Simulation summary

Q: What does HISS give for the (110) surface of Al2NP (space group Pmc21) (6.0 Å film)?
A: The theoretical band gap is 3.39 eV.

Q: What does HSE12s give for the (100) surface of MgGaAs (space group C2) (7.4 Å film)?
A: The theoretical band gap is 0.54 eV.